According to r²SCAN+rVV10, LuS(100) [Fm-3m] on a PbTiO3(210) [P4mm] substrate has a shortest distance across of 2.02 Å and an interface dipole of -1.14 eV.